Computed values

Stillinger-Weber (force field) gives CdHgSSe (P3m1, #156) ((0001) biaxial strain, ε = -0.8%) (remark: without LO-TO splitting) a highest Γ-point phonon frequency of 360 cm⁻¹. PET-OMat-S (machine-learned potential) predicts that Zn3STe2 (Imm2) (remark: without LO-TO splitting) has a highest Γ-point phonon frequency of 281 cm⁻¹. PET-MAD-S 1.6 (machine-learned potential) predicts that Ge2HfSi2Ti3 (Pm, #6) (remark: without LO-TO splitting) has a highest Γ-point phonon frequency of 436 cm⁻¹. SevenNet-l3i5 (machine-learned potential) predicts that Bi3Cd4O14Sb (C2/m, #12) (remark: without LO-TO splitting) has a highest Γ-point phonon frequency of 738 cm⁻¹. r2SCAN gives Fe3SnY3 (Cmcm, #63) (remark: doubtful; without LO-TO splitting) a highest Γ-point phonon frequency of 238 cm⁻¹. r2SCAN predicts that Cl2Cs2F4Hf (C2/m, #12) (remark: without LO-TO splitting) has a highest Γ-point phonon frequency of 572 cm⁻¹. vdW-DF3-opt1 gives Li3PSe4 (I-42m, #121) (remark: without LO-TO splitting) a highest Γ-point phonon frequency of 418 cm⁻¹. MACE-MPA-0 (machine-learned potential) gives CuGaIn4O8 (F-43m, #216) (remark: without LO-TO splitting) a highest Γ-point phonon frequency of 500 cm⁻¹. MEAM (force field) predicts that MnFe3Co2 (Pm) (remark: without LO-TO splitting) has a highest Γ-point phonon frequency of 295 cm⁻¹. PBEsol gives Au2Cu3Ga2Ni (Amm2, #38) (remark: without LO-TO splitting) a highest Γ-point phonon frequency of 226 cm⁻¹. PBEsol predicts that NaIn2Br3 (Immm) (remark: without LO-TO splitting) has a highest Γ-point phonon frequency of 147 cm⁻¹. SevenNet-0 (machine-learned potential) predicts that H5Rb4Tl (R-3m, #166) (remark: without LO-TO splitting) has a highest Γ-point phonon frequency of 541 cm⁻¹.